When NbB2 in R-3m (on the lattice of MoB2) is calculated with DFT-r2SCAN, the density of states N(E) averaged over approximately EF ± 0.2 eV is 0.117 states/eV per atom.

When MnCo2B4 in Immm is calculated with DFT-HSE06, the density of states N(E) averaged over approximately EF ± 0.2 eV is 0.220 states/eV per atom, the spin polarisation near the Fermi level is -1.76 % and the largest local magnetic moment (spin contribution) is 2.872 Bohr magnetons.

We ran DFT (LDA) on V3Mo4 in I4/mmm and found that its density of states N(E) averaged over approximately EF ± 0.2 eV is 0.623 states/eV per atom.

We ran DFT-PBEsol on BiNiLa in P63/mmc and found that its density of states N(E) averaged over approximately EF ± 0.2 eV is 0.540 states/eV per atom.